DFT-HSE06 run on hexagonal CsLuO₂ in P6₃/mmc, no. 194 finished: low-frequency dielectric constant = 17
r2SCAN+rVV10 run on rhombohedral GeSe finished: low-frequency dielectric constant = 60
r2SCAN+rVV10 run on thortveitite (Sc2Si2O7) in C2/m finished: low-frequency dielectric constant = 10
DFT-r2SCAN run on triclinic Lu₃GaZr₂F₂₀ in P1, no. 1 finished: low-frequency dielectric constant = 6
r2SCAN+rVV10 run on KNaAl2Se4 in C2 finished: low-frequency dielectric constant = 8
r2SCAN+rVV10 run on SrPbI4 in Pmc21 finished: low-frequency dielectric constant = 15
DFT-r2SCAN run on rhombohedral TlAlO₂ in R32, no. 155 finished: low-frequency dielectric constant = 28
DFT-r2SCAN run on BaY2Si3O10 in P4/mmm finished: low-frequency dielectric constant = 23
DFT-r2SCAN run on CaFe2O4-type BaLa₂O₄ finished: low-frequency dielectric constant = 28
DFT-r2SCAN run on cubic Na₃PS₄ finished: low-frequency dielectric constant = 11
r2SCAN+rVV10 run on tetragonal LiAu₂P in I4₁/amd, no. 141 finished: low-frequency dielectric constant = 16
r2SCAN+rVV10 run on cubic AgI in F4̄3m, no. 216 finished: low-frequency dielectric constant = 6 [observed: static permittivity = 10 (sphalerite)]
r2SCAN+rVV10 run on PdInGaTe4 in I-4 finished: low-frequency dielectric constant = 15
DFT-r2SCAN run on tetragonal MgB₂S₄ in I4̄, no. 82 finished: low-frequency dielectric constant = 8
DFT-r2SCAN run on Rb3LuF6 in P21/c finished: low-frequency dielectric constant = 8
r2SCAN+rVV10 run on tetragonal K₂AlF₅ in P4/mmm, no. 123 finished: low-frequency dielectric constant = 5